Simulation summary

1. VSnO2 (R-3m): r²SCAN cell volume per atom 13.5 Å³ per atom
2. Zr₅GeSb₃ (P6₃/mcm): optPBE-vdW average DOS within approximately ±0.4 eV of the Fermi level 0.493 states/eV per atom